DFT results

compound & system & theory & remark & result \\
\hline
non-crystalline InGaZnO₄ formed by cooling at 270 kelvin per picosecond & O atom (bonded to 1 In, 1 Ga and 1 Zn at 1.82 to 2.02 Å), defect-free quenched configuration #6 & LAK on r2SCAN geometries & such values missed their lab check; a learned potential made the glass & C_Q(¹⁷O) 5.20 MHz \\
amorphous In-Ga-Zn-O (In:Ga:Zn = 2:1:1) & O atom (bonded to 3 In at 2.07 to 2.12 Å), defect-free quenched configuration #3 & r2SCAN meta-GGA & such values missed their lab check; a learned potential made the glass & C_Q(¹⁷O) 2.83 MHz; EFG asymmetry parameter η 0.26 \\
amorphous In-Ga-Zn-O (In:Ga:Zn = 1:3:2) & O atom (bonded to 1 In, 1 Ga and 2 Zn at 1.82 to 2.17 Å), defect-free quenched configuration #2 & r2SCAN meta-GGA & such values missed their lab check; a learned potential made the glass & C_Q(¹⁷O) -3.15 MHz; EFG asymmetry parameter η 0.35 \\